## pristine Ru(0001), gain peak (mostly the antisymmetric deformation of CH3 bonded to N) in the infrared difference spectrum (after less before, reacting groups only, field normal to the surface, 20 cm-1 line width) of the step NMe2* → MeN=CH2* + H* (earlier: NMe2 is adsorbed alone), A_cell = 1.0 nm²
r2SCAN+rVV10 results
remark: not checked against measurements; the product may have lower forms
IR intensity gain per cell, expressed as a single line of equal peak height: 2.9 km/mol

## otherwise H-covered Si(001)-2×1, gain peak (mostly the symmetric Si-H stretch of SiH3 bonded to Ge) in the infrared difference spectrum (after less before, reacting groups only, field normal to the surface, 20 cm-1 line width) of the step SiH4(g) → SiH3* + H* (at the two atoms of one dimer (bare Ge and bare Ge)), 2.4 nm² cell
r2SCAN+rVV10 results
remark: not checked against measurements; the product may have lower forms
IR intensity gain per cell, expressed as a single line of equal peak height: 29 km/mol

## OH-terminated α-cristobalite SiO2(101) with 4.9 single Si-OH groups per nm², gain peak (mostly the C-H stretch of CH bonded to two C and Ru) in the infrared difference spectrum (after less before, reacting groups only, field normal to the surface, 20 cm-1 line width) of the step O-H* + Ru(EtCp)(dmpd) → O-Ru(dmpd)* + EtCpH (dmpd = 2,4-dimethylpentadienyl), A_cell = 1.6 nm²
r2SCAN+rVV10 results
remark: not checked against measurements; the product may have lower forms
IR intensity gain per cell, expressed as a single line of equal peak height: 8.7 km/mol

## H2S/zb-ZnS(110) (one molecule per top-layer Zn, 1/3 dissociated into SH and H), gain peak (mostly the umbrella of CH3 bonded to Si) in the infrared difference spectrum (after less before, reacting groups only, field normal to the surface, 20 cm-1 line width) of the step S-H* + SiMe3(NMe2) → S-SiMe3* + HNMe2, A_cell = 1.2 nm²
r2SCAN+rVV10 results
remark: not checked against measurements; the product may have lower forms
IR intensity gain per cell, expressed as a single line of equal peak height: 11 km/mol

## bare α-Al2O3(0001), gain peak (mostly the symmetric N-C stretch of CH3 bonded to N) in the infrared difference spectrum (after less before, reacting groups only, field normal to the surface, 20 cm-1 line width) of the step SiMe2(NMe2)2 → SiMe2(NMe2)* + NMe2*, 1.4 nm² cell
r2SCAN+rVV10 results
remark: not checked against measurements; other bonds also changed, which the equation doesn't show; the product may have lower forms
IR intensity gain per cell, expressed as a single line of equal peak height: 51 km/mol

## hydroxylated monoclinic HfO2(-111) with terminal and bridging OH densities of 2.3 and 2.3 nm⁻² respectively, gain peak (mostly the O-H stretch of hydrogen-bonded OH bonded to two Hf; the higher in wavenumber of 2 such) in the infrared difference spectrum (after less before, reacting groups only, field normal to the surface, 20 cm-1 line width) of the step O-H* + SiCl4 → O-SiCl3* + HCl, A_cell = 1.3 nm²
r2SCAN+rVV10 results
remark: not checked against measurements; the product may have lower forms
IR intensity gain per cell, expressed as a single line of equal peak height: 37 km/mol

## clean Si0.75Ge0.25(001) (2 × 1), gain peak (mostly the scissor of PH2 bonded to Si) in the infrared difference spectrum (after less before, reacting groups only, field normal to the surface, 20 cm-1 line width) of the step PH3(g) → PH2* + H* (at the two atoms of one dimer (bare Si and bare Si)), A_cell = 2.4 nm²
r2SCAN+rVV10 results
remark: not checked against measurements; the product may have lower forms
IR intensity gain per cell, expressed as a single line of equal peak height: 2.5 km/mol

## Ge(100)-(2×1), with one SH and one H on each dimer, and every SH on the same side of the row, gain peak (mostly the Ge-H stretch of GeH bonded to three Ge) in the infrared difference spectrum (after less before, reacting groups only, field normal to the surface, 20 cm-1 line width) of the step S-H* + MoO2Cl2 → S-MoO2Cl* + HCl, 1.3 nm² cell
r2SCAN+rVV10 results
remark: not checked against measurements; the product may have lower forms
IR intensity gain per cell, expressed as a single line of equal peak height: 8.7 km/mol

## bare monoclinic ZrO2(-111), gain peak (mostly the rock of CH3 bonded to N; the highest in wavenumber of 3 such) in the infrared difference spectrum (after less before, reacting groups only, field normal to the surface, 20 cm-1 line width) of the step SiMe3(NMe2) → SiMe3* + NMe2*, 1.3 nm² cell
r2SCAN+rVV10 results
remark: not checked against measurements; the product may have lower forms
IR intensity gain per cell, expressed as a single line of equal peak height: 4.8 km/mol

## TiN(111) capped by a complete O layer occupying the sites the next N layer would take, one O in three bearing H, gain peak (mostly the antisymmetric deformation of CH3 bonded to Si) in the infrared difference spectrum (after less before, reacting groups only, field normal to the surface, 20 cm-1 line width) of the step O-H* + SiMe3(NMe2) → O-SiMe3* + HNMe2, A_cell = 0.9 nm²
r2SCAN+rVV10 results
remark: not checked against measurements; an idealized termination; the product may have lower forms
IR intensity gain per cell, expressed as a single line of equal peak height: 12 km/mol

## (0001)-oriented β-Si3N4 with 6.0 NH2 and 6.0 NH surface species per nm², gain peak (mostly the scissor of NH2 bonded to Si) in the infrared difference spectrum (after less before, reacting groups only, field normal to the surface, 20 cm-1 line width) of the step N-H* + RuCp2 → N-Ru(C5H5)* + CpH, A_cell = 1.5 nm²
r2SCAN+rVV10 results
remark: not checked against measurements; the product may have lower forms
IR intensity gain per cell, expressed as a single line of equal peak height: 11 km/mol

## bare Ir(111), gain peak (mostly the C-H stretch of CH bonded to two C and Pt) in the infrared difference spectrum (after less before, reacting groups only, field normal to the surface, 20 cm-1 line width) of the step Pt(MeCp)Me3 → Pt(MeCp)Me2* + Me*, 1.0 nm² cell
r2SCAN+rVV10 results
remark: not checked against measurements; other bonds also changed, which the equation doesn't show; the product may have lower forms
IR intensity gain per cell, expressed as a single line of equal peak height: 1.2 km/mol

## Si0.5Ge0.5(100)-(2×1):H (one H bonded to each dimer atom), gain peak (mostly the antisymmetric deformation of CH3 bonded to Si) in the infrared difference spectrum (after less before, reacting groups only, field normal to the surface, 20 cm-1 line width) of the step Si-H* + SiMe3(NMe2) → Si-SiMe3* + HNMe2, A_cell = 1.2 nm²
r2SCAN+rVV10 results
remark: not checked against measurements; one random arrangement of the alloy; the product may have lower forms
IR intensity gain per cell, expressed as a single line of equal peak height: 5.1 km/mol